Simulation summary

HfZrMo (space group I4mm), (100) face, d_slab = 6.7 Å | r2SCAN meta-GGA (remark: doubtful: the cells may differ in a second way, such as a distortion that only some of them made, so their differences needn't come from the stated change) | surface formation energy: 2.08 J/m²